Task: estimate the r²SCAN+rVV10 result for a surface F atom (bonded to Zr of the adsorbate; 2.6 Å above the adsorbate-free surface's top heavy atom; one of 2 alike) beside reacted Zr(NMe2)4 (split into C4H12F2N2Zr (with F2 from the slab, with no bond to the surface) and 2 × C2H6N (on Si)) on Si(100)-(2×1):F with F–Si–Si–F dimers (areal coverage of 0.85 per square nanometer) (remark: other products may be lower).
Answer: d(F–Zr_ads) 1.96 angstrom